First-principles data

r²SCAN gives Ag in Fm-3m, #225 (tensile loading in the [111] direction, uniaxial stress state) (remark: past the first instability in r2SCAN) a separation of the neighboring silver atoms pulled apart most under tensile loading to 10% strain of 3.081 Å, a separation of the neighboring silver atoms pulled apart most under tensile loading to 12.5% strain of 3.128 Å, a separation of the neighboring silver atoms pulled apart most under tensile loading to 15% strain of 3.176 Å, a separation of the neighboring silver atoms pulled apart most under tensile loading to 17.5% strain of 3.225 Å, a separation of the neighboring silver atoms pulled apart most under tensile loading to 20% strain of 3.275 Å and a separation of the neighboring silver atoms pulled apart most under tensile loading to 21.3% strain of 3.301 Å.